## clean molybdenum (110) surface, reaction MeSO3H → O3SMe* + H* (by O-H scission; MeSO3H = methanesulfonic acid), 1.12 nm² cell, gas at 10 Pa
transition-state theory on r²SCAN+rVV10 results
remark: this method missed its lab check on sticking probabilities; a lower, reacted state exists; an upper limit; no saddle was found
log10 of the reactive sticking coefficient at 250 °C: 0.0

## one Sb atom on free-standing monolayer 1H-MoS2 with O substituting both S atoms of one column
HSE06+rVV10 on r²SCAN+rVV10 geometries results
remark: the same calculation in r2SCAN+rVV10 missed its lab check; the saddle is unconfirmed
energy at the top of the pass-through barrier, relative to the atom far from the sheet: 4.81 eV
saddle-point energy for permeation through the sheet, relative to an adatom on the pristine sheet: 5.11 eV